First-principles data

W(110) + 28.3 O/nm² (adsorbed on the bare surface) (0.85 nm² cell) was studied in r2SCAN+rVV10 (remark: a rebuilt layer, which a real surface needn't reach; from a provisional projection), where its mean ICOHP of the intact back bonds to W before the modification (surface W bonded to 1 O of the added atoms) equals -2.33 eV and its mean ICOHP of the intact back bonds to W after the modification (surface W bonded to 1 O of the added atoms) equals -2.24 eV.